First-principles data

| formula | symmetry | case | theory | result |
|---|---|---|---|---|
| Ti₃TaAl₂C₂ | No. 156 | (101̄0) in-plane biaxial strain of +1.5% | r2SCAN meta-GGA | calculated band gap 0.0 eV |
| ordered GeTe₀.₅S₁.₅ | No. 5 | under uniaxial strain of +1% in the [010] direction | HSEsol | calculated band gap 2.6 eV |
| In4N2AsSb | P-4m2 | - | WC | density of states within about 0.2 eV of the Fermi level 0.256 states/eV per atom |
| Ta₄ReWTiMn | No. 25 | - | PET-OMat-S (machine-learned potential) | bulk modulus 214 GPa |